Computed values

Q: What does HSE06 give for Si<sub>Al</sub> in alpha-Al<sub>2</sub>O<sub>3</sub> (space group R-3c) (total magnetic moment 0 μB for q = +1 and 1 μB for q = 0) (remark: one charge is never the lowest (negative U); such values missed their lab check)?
A: The relaxation energy (charge +1, from the geometry of charge 0) is 2.89 eV, the Huang Rhys factor (charge +1, from the geometry of charge 0) is 44, the effective phonon energy (charge +1, along the +1/0 configuration coordinate) is 62 meV, the effective phonon energy (charge 0, along the +1/0 configuration coordinate) is 45 meV and the emission width at 0 K (hole capture at charge 0) is 0.84 eV.